DFT results

formula	space group	theory	cell volume per atom [A^3/atom]
Ni2La2BaO6	No. 139	r2SCAN+U	14.4
Ge2O3	No. 167	r2SCAN	16.9